Computed values

GaInPd2ScLa (space group Cm) was studied in PBEsol, where its theoretical band gap equals 0.0 eV.